When the reaction MoO2Br2 → MoOBr2* + O* at a full inhibitor layer of acetylacetone (enol) (bound by Hacac → C5H7O2* + ½ H2; 3.3 per nm²) on bare molybdenum(110) (1.54 nm² cell, gas at 10 Pa) is calculated with transition-state theory on rev-vdW-DF2//r2SCAN+rVV10 (remark: not checked against measurements; from a constrained structure, not a true saddle; its electronic state is in doubt; the top may be a constrained point on the way into the layer; with estimated vibrations), the log10 of the reverse rate constant in s⁻¹ (400 °C) is 5.4. When the reaction MoCl5 → MoCl4* + Cl* at a full inhibitor layer of C6H6 (bound by C6H6 → C6H5* + ½ H2; 2.7 per nm²) on bare tungsten(110) (1.48 nm² cell, gas at 10 Pa) is calculated with transition-state theory on rev-vdW-DF2//r2SCAN+rVV10 (remark: not checked against measurements; each molecule is taken to wait as the bound ion; from a constrained structure, not a true saddle; the inhibitors move aside, over an unknown barrier; the rate leaves out the wait in a deeper state, so may be far too fast; the top may be a constrained point on the way into the layer; with estimated vibrations), the log10 of the reverse rate constant in s⁻¹ (400 °C) is 0.2. When the reaction RuCp2 → C10H9Ru* + H* (by C-H scission, on the surface's metal atoms; RuCp2 = bis(cyclopentadienyl)ruthenium) at a full inhibitor layer of aniline (bound by aniline → C6H6N* + ½ H2; 4.5 per nm²), less one molecule per cell, on bare TiN(100) (1.78 nm² cell, gas at 10 Pa) is calculated with transition-state theory on rev-vdW-DF2//r2SCAN+rVV10 (remark: not checked against measurements; an unconfirmed saddle; other bonds change too; with estimated vibrations), the log10 of the reverse rate constant in s⁻¹ (250 °C) is 11.0. When the reaction [C4H9O3P]H* + MoO2Cl2 → [C4H9O3P]MoO2Cl* + HCl at a full inhibitor layer of butylphosphonic acid (bound by BuPO3H2 + OH* → PC4H10O3* + H2O; 3.4 per nm²) on native oxide of molybdenum, modeled as amorphous MoO3 with 4.1 OH per nm² (1.46 nm² cell, gas at 10 Pa) is calculated with transition-state theory on optB88-vdW//r2SCAN+rVV10 (remark: not checked against measurements; a chelated product may be lower; from a constrained structure, not a true saddle; one patch of a glass that a learned potential made; with estimated vibrations), the log10 of the reverse rate constant in s⁻¹ (400 °C) is 11.2. When the reaction O-H* + HfI4 → O-HfI3* + HI at a full inhibitor layer of bis(dimethylamino)dimethylsilane (bound by SiMe2(NMe2)2 + H* → SiC4H12N* + C2H7N; 1.7 per nm²), less one molecule per cell, on amorphous HfO2 surface bearing 6.7 OH groups per nm² (1.19 nm² cell, gas at 10 Pa) is calculated with transition-state theory on r2SCAN+rVV10 (remark: not checked against measurements; from a constrained structure, not a true saddle; one patch of a glass that a learned potential made; other bonds change too; the top may be a constrained point on the way into the layer; with estimated vibrations), the log10 of the reverse rate constant in s⁻¹ (250 °C) is 1.5. We ran transition-state theory on rev-vdW-DF2//r2SCAN+rVV10 on the reaction N-H* + Si2Cl6 → N-Si(SiCl3)Cl2* + HCl on amorphous Si3N4 with 4.3 NH2 and 4.3 NH per nm² (1.16 nm² cell, gas at 10 Pa) (remark: this method missed its lab check on sticking probabilities; its edge-sharing tetrahedra may be unusually reactive; one patch of a glass that a learned potential made; the adsorbed by-product has given its proton to another atom; the slab has a lower form) and found that its log10 of the reverse rate constant in s⁻¹ (250 °C) is 6.5. We ran transition-state theory on rev-vdW-DF2//r2SCAN+rVV10 on the reaction O-H* + Ru(acac)3 → O-Ru(acac)2* + Hacac (Ru(acac)3 = tris(acetylacetonato)ruthenium) at a full inhibitor layer of (dimethylamino)trimethylsilane (bound by SiMe3(NMe2) + H* → SiC3H9* + C2H7N; 2.8 per nm²), less one molecule per cell, on amorphous SiO2 surface bearing 4.1 OH groups per nm² (1.45 nm² cell, gas at 10 Pa) (remark: not checked against measurements; from a constrained structure, not a true saddle; one patch of a glass that a learned potential made; the slab has a lower form; the top may be a constrained point on the way into the layer; with estimated vibrations) and found that its log10 of the reverse rate constant in s⁻¹ (250 °C) is 4.3 and its log10 of the reaction probability per collision (250 °C) is -22.1. When the reaction Ru(EtCp)2 → C14H17Ru* + H* (by C-H scission; Ru(EtCp)2 = bis(ethylcyclopentadienyl)ruthenium) at a full inhibitor layer of 1,2-ethanedithiol (bound by ethanedithiol → C2H5S2* + ½ H2; 3.2 per nm²) on bare ruthenium(0001) (1.57 nm² cell, gas at 10 Pa) is calculated with transition-state theory on optB88-vdW//r2SCAN+rVV10 (remark: not checked against measurements; other bonds change too; the inhibitors move aside, over an unknown barrier; with estimated vibrations), the log10 of the reverse rate constant in s⁻¹ (250 °C) is 9.7. When the reaction Ru(EtCp)2 → C14H17Ru* + H* (by C-H scission; Ru(EtCp)2 = bis(ethylcyclopentadienyl)ruthenium) at a full inhibitor layer of CF3COOH (bound by CF3COOH → C2O2F3* + ½ H2; 6.1 per nm²), less one molecule per cell, on bare Cu(111) (1.48 nm² cell, gas at 10 Pa) is calculated with transition-state theory on r2SCAN+rVV10 (remark: not checked against measurements; with estimated vibrations), the log10 of the reverse rate constant in s⁻¹ (250 °C) is 11.9 and the log10 of the reaction probability per collision (250 °C) is -7.9. When the reaction O-H* + Ru(EtCp)2 → O-Ru(EtCp)* + EtCpH (Ru(EtCp)2 = bis(ethylcyclopentadienyl)ruthenium) at a full inhibitor layer of (dimethylamino)trimethylsilane (bound by SiMe3(NMe2) + H* → SiC3H9* + C2H7N; 3.9 per nm²), less one molecule per cell, on amorphous Ta2O5 surface bearing 4.7 OH groups per nm² (1.27 nm² cell, gas at 10 Pa) is calculated with transition-state theory on optB88-vdW//r2SCAN+rVV10 (remark: not checked against measurements; one patch of a glass that a learned potential made; the slab has a lower form; with estimated vibrations), the log10 of the reverse rate constant in s⁻¹ (250 °C) is 6.7, the Arrhenius activation energy of desorption of the gaseous product (250 °C) is 0.81 eV, the log10 of the rate constant of desorption of the gaseous product in s⁻¹ (250 °C) is 11.8 and the log10 of the reaction probability per collision (250 °C) is -21.3. When the reaction Hf(NMe2)4 → C8H23HfN4* + H* (by C-H scission; Hf(NMe2)4 = tetrakis(dimethylamido)hafnium) at a full inhibitor layer of butanethiol (bound by BuSH → C4H9S* + ½ H2; 5.4 per nm²), less one molecule per cell, on bare Pt(111) (1.67 nm² cell, gas at 10 Pa) is calculated with transition-state theory on rev-vdW-DF2//r2SCAN+rVV10 (remark: not checked against measurements; a product has no bond to the surface, and might desorb; an unconfirmed saddle; with estimated vibrations), the log10 of the reverse rate constant in s⁻¹ (250 °C) is 6.3. We ran transition-state theory on HSE06-D3(BJ)//r2SCAN+rVV10 on the reaction O-H* + PH3 → O-PH2* + H2 on amorphous Al2O3 with 7.2 OH per nm² (1.11 nm² cell, gas at 10 Pa) (remark: r2SCAN+rVV10 missed its lab check on sticking probabilities; one patch of a glass that a learned potential made; other bonds change too; the slab has a lower form) and found that its log10 of the reverse rate constant in s⁻¹ (250 °C) is -9.4 and its log10 of the reaction probability per collision (250 °C) is -21.8. We ran transition-state theory on rev-vdW-DF2//r2SCAN+rVV10 on the reaction MoOF4 → MoOF3* + F* on wurtzite CoO(0001) with 5.7 bridging OH per nm² (a model of cobalt's native oxide) (1.40 nm² cell, gas at 10 Pa) (remark: this method missed its lab check on sticking probabilities; a higher saddle may lie on the way; other bonds change too; this method nearly closes the oxide's gap) and found that its log10 of the reverse rate constant in s⁻¹ (250 °C) is 7.6. When the reaction O-H* + Si(nPr)(OMe)3 → O-Si(nPr)(OMe)2* + MeOH (Si(nPr)(OMe)3 = trimethoxy(propyl)silane) on monoclinic ZrO2(-111), hydroxylated (4.5 bridging OH per nm²) (1.33 nm² cell, gas at 10 Pa) is calculated with transition-state theory on rev-vdW-DF2//r2SCAN+rVV10 (remark: this method missed its lab check on sticking probabilities), the log10 of the reverse rate constant in s⁻¹ (250 °C) is 8.0 and the log10 of the reaction probability per collision (250 °C) is 0.0.